Simulation summary

We ran r2SCAN+rVV10 on Co₂AgCu(112̄0) (R3m) (3.9 Å thick) (remark: doubtful: it includes the strain energy of another functional's geometry) and found that its surface energy σ is 1.92 J/m^2. We ran HSE06 on NbCu₂(101̄0) (P6₃/mmc) (12.5 Å thick) and found that its E_vac − E_F is 4.03 eV. When ZnO (Pnma) is calculated with LDA, the computed energy band gap is 0.78 eV. Measurements on ZnO (hexagonal) find a band gap of 3.3 eV (298 K, direct, approximate). We ran PBEsol on tungsten-site chromium in WTi₂SiC₄ (P3m1) (1 out of 4) and found that its ΔE_sub is -0.48 eV. When Hf₅MoN₆(101̄0) (P6̄2m) (4.6 Å thick) is calculated with PBEsol+DMFT, the computed energy band gap is 0.00 eV. When Nb₃As₂P(010) (Imm2) (10.2 Å thick) is calculated with PBEsol, the E_vac − E_F is 4.63 eV. We ran PBEsol on sulfur-site cobalt (site 3 of 3) in titanium trisulphide (P2₁/m) (1 out of 24) and found that its net spin magnetic moment per cell is 1 μB and its largest single-site spin moment (m_max) is 1.645 μB. We ran HSE06 on Ba₃Nb₂TiO₉ (P3̄m1) (remark: doubtful: it includes the strain energy of another functional's geometry) and found that its heat of formation is -3.08 eV/atom. When tin-site arsenic in HfPd₉Sn₂ (P4/mmm) (1 out of 4) is calculated with HISS, the density of states within about 0.4 eV of the Fermi energy is 0.217 states/eV per atom. When a (110) slab of Mg₄In₃Ga₂ (ca. 8 Å thick, in the ordered crystal's own setting, outermost In sites occupied by Cd) is calculated with r2SCAN, the density of states within about 0.2 eV of the Fermi energy is 0.358 states/eV per atom. When ordered MgS₀.₅Se₀.₅(010) (Pmmn) (16.0 Å thick) is calculated with HSE06, the electron affinity χ is 2.71 eV. When Ba₂HfS₂Se₂ (I4/mmm) is calculated with r2SCAN, the computed minimum direct energy gap is 1.025 eV. We ran r2SCAN+rVV10 on palladium-site lithium in PdAl₂ (Fm3̄m) (1 out of 8) and found that its ΔE_sub is 2.65 eV. When the (001) surface of Tl2RuCl2Br4 (C2/m) (5.8 Å film) is calculated with BLYP+SOC, the net spin moment is 0.22 μB/atom. When Mg₂Zn₂Al (P4/mbm) is calculated with PET-OMAD-S (machine-learned potential), the Hill-averaged shear modulus G_H is 25.85 GPa, the Young's modulus E in the Hill approximation is 67.34 GPa, the elastic stiffness c11 is 96.11 GPa, the elastic stiffness c12 is 44.93 GPa, the elastic stiffness c13 is 39.50 GPa and the elastic stiffness c33 is 76.73 GPa. We ran N12 on zinc-site lithium in Sc₂Rh₄ZnSn (R3̄m) (1 out of 4) and found that its density of states within about 0.4 eV of the Fermi energy is 0.260 states/eV per atom.